Relaxed structures from a DFT study of Sc on Si's site at the C core of the 90° Shockley partial in SiC (F-43m)

They can include metastable forms and reference structures, such as a clean host or a free molecule. Learned potentials proposed many of the starting structures, and made any amorphous part.

The defect in the dipole's cell (C288ScSi287, charge +1, net moment 2 μB), relaxed in r2SCAN:
576
Lattice="15.0888 -15.1411 0.0158 16.9147 15.1411 -0.0209 0 0 12.3218" pbc="T T T"
C 8.447 -7.861 0.008
Si 15.609 -7.252 0.005
C 15.643 -5.362 0.006
C 20.922 -5.392 0.01
Si 22.694 -4.796 0.023
Si 6.6 -4.695 0.007
Si 17.43 -4.736 0.006
C 22.744 -2.924 0.023
C 27.829 -2.903 0.009
C 6.524 -2.801 0.003
C 12.191 -2.818 0.002
C 17.534 -2.848 0.005
Si 2.874 -2.198 0.007
Si 14.032 -2.197 0.006
Si 19.336 -2.227 0.001
C 2.622 -0.309 0.025
C 14.29 -0.312 0.009
Si 16.098 0.324 0
Si 6.046 0.368 0.02
C 16.282 2.211 0.003
C 11.068 2.345 -0.005
Si 18.09 2.839 0.001
Si 23.584 2.787 0.048
Si 12.827 2.902 0.003
C 18.158 4.731 0.003
C 23.554 4.717 0
C 12.867 4.765 0.008
Si 19.958 5.349 0.004
Si 14.632 5.38 0.005
Si 25.361 5.356 -0.008
C 9.339 7.24 0.001
C 14.636 7.257 0.008
C 19.97 7.251 0
Si 11.101 7.857 0.024
Si 16.401 7.888 0
Si 21.757 7.891 0
C 16.362 9.776 -0.005
C 21.73 9.794 -0.008
Si 12.819 10.364 0.007
Si 18.127 10.408 -0.01
C 18.03 12.3 -0.018
Si 24.504 -2.314 0.145
Si 10.924 0.504 0.126
C 11.073 9.723 0.053
C 25.098 -0.552 0.414
Si 8.8 0.512 1.18
C 26.543 -0.482 1.296
C 13.056 -12.928 1.537
Si 14.816 -12.291 1.544
C 14.741 -10.403 1.544
C 20.032 -10.37 1.531
Si 11.151 -9.77 1.543
Si 16.506 -9.771 1.545
C 11.144 -7.86 1.542
C 16.489 -7.887 1.545
C 21.774 -7.888 1.542
Si 18.258 -7.257 1.545
Si 12.937 -7.241 1.545
C 18.284 -5.38 1.547
C 7.55 -5.29 1.543
C 12.969 -5.342 1.547
Si 20.056 -4.769 1.549
Si 9.367 -4.659 1.507
Si 14.773 -4.726 1.547
C 20.133 -2.898 1.547
C 9.406 -2.728 1.452
Si 11.331 -2.154 1.528
Si 16.695 -2.206 1.543
C 22.164 -0.471 1.52
C 16.941 -0.32 1.535
Si 18.777 0.303 1.507
Si 30.168 0.319 1.503
C 3.262 2.228 1.53
C 13.647 2.223 1.544
C 18.973 2.193 1.534
C 8.449 2.319 1.469
Si 20.818 2.789 1.53
Si 26.292 2.814 1.526
Si 4.981 2.906 1.514
Si 15.43 2.852 1.544
Si 10.203 2.95 1.53
C 15.497 4.738 1.544
C 20.858 4.702 1.542
C 26.284 4.733 1.527
C 10.22 4.795 1.541
Si 6.696 5.401 1.51
Si 11.991 5.384 1.547
Si 17.279 5.367 1.542
C 17.292 7.259 1.54
C 22.67 7.262 1.542
Si 13.747 7.877 1.548
Si 19.073 7.888 1.538
C 13.709 9.755 1.548
C 19.041 9.786 1.533
Si 15.459 10.398 1.534
Si 20.819 10.429 1.531
C 15.365 12.285 1.52
Si 17.105 12.931 1.519
C 16.887 14.823 1.513
Si 23.544 -7.297 1.554
Si 7.547 -7.223 1.552
C 23.533 -5.451 1.566
Si 25.275 -4.83 1.63
C 3.824 -2.813 1.551
C 14.877 -2.834 1.55
Si 21.907 -2.295 1.555
Si 26.941 -2.316 1.553
Si 5.607 -2.15 1.565
C 5.335 -0.26 1.609
C 11.737 -0.294 1.59
Si 3.474 0.346 1.558
Si 13.498 0.336 1.56
C 24.481 2.318 1.598
Si 22.662 5.339 1.55
C 11.987 7.246 1.559
C 25.23 -2.971 1.723
Sc 24.204 0.234 2.072
C 9.089 -0.276 2.912
Si 8.594 -2.11 3.026
C 29.265 -0.331 3.003
Si 21.371 0.225 3.011
Si 27.39 0.286 2.959
C 27.249 2.182 3.045
Si 7.58 2.951 3.018
C 7.581 4.799 3.046
Si 14.456 12.919 3.05
C 15.717 -12.926 3.083
Si 17.463 -12.284 3.088
C 12.057 -10.411 3.082
C 17.395 -10.404 3.085
Si 13.838 -9.777 3.084
Si 19.147 -9.764 3.081
C 8.446 -7.867 3.092
C 13.825 -7.882 3.084
C 19.127 -7.896 3.085
Si 15.607 -7.256 3.085
Si 20.89 -7.285 3.084
Si 10.241 -7.221 3.08
C 15.642 -5.366 3.086
C 20.889 -5.434 3.092
C 10.257 -5.294 3.07
Si 22.653 -4.87 3.101
Si 12.081 -4.701 3.086
Si 17.426 -4.741 3.086
Si 6.651 -4.64 3.09
C 22.635 -3.05 3.11
C 17.526 -2.853 3.086
C 27.835 -2.896 3.097
C 12.161 -2.801 3.096
C 6.646 -2.668 3.089
Si 2.865 -2.2 3.084
Si 14.022 -2.192 3.092
Si 19.317 -2.238 3.081
C 2.627 -0.308 3.083
C 14.289 -0.307 3.111
C 19.555 -0.348 3.077
Si 0.821 0.325 3.064
Si 16.106 0.324 3.087
Si 10.867 0.356 3.098
C 21.697 2.13 3.091
C 11.016 2.24 3.064
C 16.288 2.211 3.081
C 5.827 2.346 3.066
Si 18.096 2.838 3.074
Si 23.567 2.805 3.133
Si 29.04 2.83 3.05
Si 12.794 2.86 3.079
C 12.847 4.737 3.085
C 18.163 4.732 3.078
C 23.552 4.715 3.125
Si 9.344 5.4 3.077
Si 14.621 5.365 3.083
Si 19.964 5.352 3.078
Si 25.365 5.35 3.073
C 9.337 7.25 3.086
C 14.629 7.247 3.085
C 19.98 7.261 3.077
Si 11.105 7.849 3.103
Si 16.397 7.883 3.079
Si 21.772 7.906 3.079
C 11.083 9.704 3.129
C 16.358 9.771 3.074
C 21.762 9.832 3.071
Si 12.821 10.362 3.092
Si 18.123 10.405 3.07
C 18.024 12.296 3.059
Si 6.002 0.502 3.198
Si 24.307 -2.41 3.31
C 23.711 -0.687 4.178
Si 8.118 0.517 4.268
C 22.251 -0.543 4.52
C 26.701 -0.382 4.541
C 13.041 -12.935 4.613
Si 14.81 -12.298 4.622
C 14.736 -10.409 4.625
C 20.031 -10.368 4.63
Si 11.152 -9.778 4.622
Si 16.503 -9.775 4.626
C 11.139 -7.869 4.619
C 16.486 -7.891 4.627
C 21.776 -7.887 4.626
Si 18.254 -7.262 4.625
Si 23.545 -7.292 4.643
Si 7.543 -7.228 4.632
Si 12.935 -7.247 4.623
C 18.276 -5.386 4.629
C 7.548 -5.296 4.63
C 12.968 -5.35 4.622
Si 20.046 -4.786 4.631
Si 9.363 -4.664 4.623
Si 14.772 -4.731 4.625
C 20.101 -2.916 4.636
C 3.808 -2.829 4.619
C 14.878 -2.841 4.627
C 9.4 -2.732 4.622
Si 21.86 -2.381 4.64
Si 26.952 -2.277 4.63
Si 5.578 -2.153 4.625
Si 16.691 -2.208 4.626
C 16.93 -0.321 4.626
Si 3.421 0.341 4.637
Si 13.442 0.344 4.648
Si 18.739 0.31 4.611
Si 30.151 0.314 4.56
C 3.257 2.229 4.617
C 13.637 2.223 4.623
C 18.957 2.199 4.616
C 8.439 2.32 4.555
Si 15.428 2.849 4.619
Si 20.791 2.805 4.614
Si 26.347 2.808 4.619
Si 4.979 2.91 4.62
Si 10.197 2.907 4.6
C 15.495 4.735 4.622
C 20.846 4.712 4.622
C 26.279 4.713 4.611
C 10.217 4.767 4.612
Si 22.648 5.35 4.643
Si 6.698 5.398 4.598
Si 11.986 5.373 4.627
Si 17.279 5.364 4.619
C 11.986 7.237 4.639
C 17.29 7.255 4.618
C 22.664 7.267 4.627
Si 13.747 7.869 4.627
Si 19.071 7.883 4.616
C 13.713 9.744 4.625
C 19.037 9.78 4.609
Si 15.46 10.397 4.612
Si 20.814 10.42 4.609
C 15.365 12.288 4.595
Si 17.107 12.931 4.595
C 16.889 14.825 4.575
C 23.539 -5.44 4.653
Si 25.297 -4.844 4.692
Si 11.293 -2.157 4.652
C 5.183 -0.285 4.676
C 11.574 -0.27 4.694
C 24.56 2.12 4.71
C 25.277 -2.99 4.757
Si 24.991 0.258 5.086
C 7.825 -0.286 5.981
C 10.269 -5.326 6.15
Si 8.32 -2.146 6.099
C 19.601 -0.344 6.126
C 29.364 -0.339 6.115
Si 21.455 0.248 6.1
Si 27.573 0.26 6.079
C 21.681 2.145 6.143
C 5.875 2.256 6.145
Si 29.046 2.832 6.146
Si 7.587 2.937 6.107
C 7.58 4.787 6.132
Si 18.127 10.407 6.149
C 18.031 12.299 6.14
Si 14.47 12.906 6.138
C 15.713 -12.926 6.163
Si 17.459 -12.283 6.168
C 12.054 -10.413 6.164
C 17.396 -10.399 6.166
Si 13.837 -9.777 6.166
Si 19.148 -9.745 6.163
C 8.442 -7.88 6.171
C 13.821 -7.882 6.166
C 19.136 -7.874 6.166
Si 15.605 -7.255 6.167
Si 20.905 -7.261 6.167
Si 10.24 -7.24 6.161
C 15.638 -5.365 6.169
C 20.923 -5.39 6.173
Si 22.697 -4.799 6.195
Si 6.599 -4.697 6.169
Si 12.087 -4.716 6.163
Si 17.424 -4.739 6.169
C 22.746 -2.916 6.201
C 27.843 -2.916 6.166
C 6.524 -2.802 6.164
C 12.188 -2.822 6.164
C 17.523 -2.849 6.17
Si 2.874 -2.198 6.166
Si 14.029 -2.199 6.167
Si 19.316 -2.229 6.169
C 2.625 -0.309 6.183
C 14.285 -0.314 6.169
Si 0.813 0.324 6.154
Si 16.091 0.323 6.158
Si 6.046 0.368 6.182
C 16.28 2.21 6.161
C 27.268 2.155 6.153
C 11.068 2.344 6.156
Si 23.532 2.749 6.213
Si 18.087 2.84 6.157
Si 12.828 2.901 6.162
C 18.156 4.731 6.161
C 23.549 4.677 6.177
C 12.867 4.764 6.167
Si 19.954 5.349 6.162
Si 25.351 5.33 6.156
Si 9.346 5.386 6.152
Si 14.632 5.379 6.164
C 9.341 7.236 6.163
C 14.636 7.256 6.166
C 19.968 7.25 6.159
Si 11.105 7.848 6.184
Si 16.401 7.887 6.159
Si 21.755 7.89 6.163
C 11.082 9.709 6.213
C 16.362 9.775 6.153
C 21.729 9.793 6.153
Si 12.827 10.354 6.166
Si 24.517 -2.317 6.34
Si 10.925 0.503 6.286
C 25.103 -0.495 6.845
Si 8.8 0.511 7.343
C 26.618 -0.494 7.492
C 9.405 -2.731 7.613
C 8.449 2.318 7.631
C 13.058 -12.933 7.696
Si 14.818 -12.292 7.704
C 14.741 -10.404 7.705
C 20.033 -10.37 7.692
Si 11.132 -9.801 7.707
Si 16.506 -9.77 7.706
C 11.129 -7.884 7.704
C 16.491 -7.885 7.706
C 21.777 -7.887 7.703
Si 12.929 -7.253 7.707
Si 18.26 -7.253 7.707
Si 23.547 -7.298 7.716
Si 7.544 -7.231 7.714
C 23.543 -5.454 7.727
C 12.963 -5.351 7.708
C 18.288 -5.373 7.708
C 7.548 -5.296 7.704
Si 20.062 -4.759 7.713
Si 9.365 -4.664 7.669
Si 14.768 -4.731 7.71
C 20.14 -2.876 7.709
C 3.823 -2.812 7.712
C 14.87 -2.837 7.713
Si 21.916 -2.283 7.728
Si 26.97 -2.335 7.721
Si 11.33 -2.156 7.689
Si 16.687 -2.206 7.709
Si 5.607 -2.15 7.725
C 22.164 -0.392 7.669
C 16.923 -0.32 7.698
Si 3.474 0.346 7.719
Si 13.496 0.335 7.721
Si 18.746 0.309 7.678
Si 30.185 0.315 7.661
C 3.263 2.228 7.691
C 13.647 2.222 7.704
C 18.959 2.197 7.696
Si 26.271 2.731 7.703
Si 20.794 2.802 7.702
Si 4.982 2.906 7.675
Si 10.203 2.949 7.691
Si 15.43 2.852 7.705
C 15.496 4.738 7.705
C 20.848 4.707 7.702
C 26.245 4.67 7.69
C 10.221 4.792 7.702
Si 22.655 5.328 7.72
Si 6.697 5.401 7.672
Si 11.992 5.381 7.708
Si 17.278 5.367 7.703
C 11.99 7.24 7.72
C 17.29 7.259 7.701
C 22.667 7.254 7.702
Si 13.749 7.873 7.709
Si 19.072 7.888 7.699
C 13.713 9.75 7.709
C 19.039 9.786 7.693
Si 15.462 10.395 7.695
Si 20.818 10.43 7.691
C 15.371 12.281 7.68
Si 17.11 12.929 7.679
C 16.898 14.822 7.668
Si 25.291 -4.841 7.79
C 5.335 -0.26 7.77
C 11.736 -0.296 7.75
C 24.38 2.111 7.802
C 25.265 -2.998 7.876
Si 23.908 0.234 8.053
C 9.09 -0.277 9.073
Si 27.44 0.276 9.105
C 15.718 -12.925 9.243
Si 17.464 -12.283 9.249
C 12.056 -10.415 9.242
C 17.397 -10.402 9.246
Si 13.837 -9.778 9.244
Si 19.149 -9.76 9.242
C 13.824 -7.884 9.245
C 19.132 -7.891 9.245
Si 15.608 -7.255 9.246
Si 20.895 -7.277 9.245
Si 10.236 -7.228 9.241
C 15.643 -5.365 9.247
C 10.255 -5.299 9.23
Si 12.079 -4.704 9.247
Si 17.429 -4.737 9.248
Si 6.65 -4.64 9.249
C 17.529 -2.849 9.247
C 6.645 -2.668 9.249
Si 2.865 -2.2 9.246
Si 19.321 -2.227 9.248
Si 8.594 -2.11 9.187
C 2.628 -0.307 9.245
C 19.544 -0.339 9.229
C 29.303 -0.333 9.16
Si 0.822 0.325 9.227
Si 21.342 0.262 9.205
C 11.017 2.24 9.225
C 16.285 2.212 9.244
C 27.257 2.173 9.207
C 5.826 2.346 9.227
Si 18.092 2.84 9.242
Si 29.04 2.827 9.21
Si 12.794 2.859 9.241
Si 7.58 2.951 9.179
C 12.848 4.737 9.248
C 18.161 4.734 9.241
C 7.581 4.799 9.207
Si 25.354 5.334 9.239
Si 9.345 5.399 9.238
Si 14.622 5.365 9.246
Si 19.96 5.354 9.244
C 9.34 7.247 9.247
C 14.629 7.246 9.248
C 19.978 7.263 9.238
Si 16.397 7.883 9.242
Si 21.77 7.908 9.238
C 16.358 9.771 9.237
C 21.76 9.833 9.23
Si 18.123 10.405 9.232
C 18.025 12.296 9.222
Si 14.468 12.918 9.213
C 8.442 -7.878 9.25
C 20.901 -5.422 9.25
Si 22.667 -4.852 9.259
C 22.672 -3.028 9.256
C 27.852 -2.905 9.265
C 12.159 -2.802 9.258
Si 14.019 -2.192 9.255
C 14.285 -0.307 9.274
Si 16.1 0.325 9.254
Si 10.867 0.355 9.26
C 21.664 2.153 9.26
Si 23.538 2.767 9.335
C 23.547 4.691 9.277
Si 11.109 7.845 9.265
C 11.093 9.694 9.29
Si 12.827 10.358 9.257
Si 24.354 -2.356 9.424
Si 6.002 0.502 9.36
C 23.844 -0.519 9.877
Si 8.117 0.517 10.427
C 22.315 -0.512 10.581
C 26.769 -0.364 10.668
Si 30.155 0.315 10.726
C 8.439 2.32 10.715
C 16.892 14.825 10.741
C 13.045 -12.933 10.773
Si 14.812 -12.296 10.782
C 14.739 -10.406 10.784
C 20.031 -10.367 10.791
Si 11.155 -9.772 10.783
Si 16.505 -9.772 10.786
C 11.143 -7.864 10.78
C 16.489 -7.887 10.786
C 21.778 -7.885 10.785
Si 18.258 -7.256 10.785
Si 23.547 -7.288 10.801
Si 7.543 -7.225 10.79
Si 12.937 -7.244 10.784
C 18.285 -5.379 10.788
C 23.543 -5.438 10.808
C 7.548 -5.294 10.788
C 12.97 -5.347 10.782
Si 20.058 -4.771 10.789
Si 25.298 -4.83 10.84
Si 9.363 -4.662 10.782
Si 14.774 -4.728 10.786
C 20.131 -2.898 10.787
C 3.808 -2.829 10.78
C 14.88 -2.839 10.788
C 9.4 -2.731 10.783
Si 21.904 -2.338 10.78
Si 26.95 -2.262 10.785
Si 5.578 -2.152 10.786
Si 11.293 -2.156 10.813
Si 16.695 -2.205 10.788
C 5.18 -0.284 10.838
C 16.934 -0.319 10.788
Si 3.42 0.341 10.8
Si 13.441 0.344 10.812
Si 18.748 0.311 10.779
C 3.257 2.229 10.778
C 13.637 2.224 10.786
C 18.956 2.202 10.785
Si 15.428 2.849 10.784
Si 20.792 2.809 10.794
Si 26.348 2.82 10.779
Si 4.979 2.911 10.781
Si 10.197 2.908 10.761
C 15.495 4.736 10.786
C 20.846 4.716 10.788
C 26.287 4.725 10.771
C 10.217 4.768 10.774
Si 6.699 5.4 10.757
Si 11.986 5.374 10.791
Si 17.279 5.364 10.783
Si 22.65 5.356 10.797
C 11.986 7.239 10.804
C 17.29 7.256 10.781
C 22.663 7.272 10.78
Si 13.747 7.871 10.791
Si 19.072 7.884 10.779
C 13.713 9.745 10.793
C 19.037 9.781 10.772
Si 15.46 10.399 10.777
Si 20.814 10.421 10.77
C 15.366 12.289 10.763
Si 17.107 12.932 10.76
C 25.274 -2.988 10.888
C 11.574 -0.269 10.856
C 24.572 2.154 10.867
Si 25.013 0.268 11.052
C 7.825 -0.285 12.141
Si 27.555 0.287 12.227
C 15.712 -12.925 12.325
Si 17.458 -12.282 12.33
C 12.064 -10.401 12.324
C 17.396 -10.398 12.327
Si 13.842 -9.771 12.326
Si 19.147 -9.744 12.324
C 13.827 -7.876 12.326
C 19.136 -7.875 12.326
Si 20.904 -7.26 12.325
Si 10.246 -7.229 12.321
C 10.273 -5.317 12.31
Si 12.091 -4.711 12.323
Si 8.321 -2.144 12.259
C 19.641 -0.344 12.273
C 29.352 -0.331 12.282
Si 21.561 0.232 12.257
Si 0.81 0.325 12.319
C 21.722 2.146 12.308
C 27.279 2.184 12.312
C 5.875 2.256 12.305
Si 29.051 2.843 12.303
Si 7.587 2.938 12.267
C 7.58 4.788 12.292
Si 9.345 5.389 12.312
Si 14.46 12.915 12.302
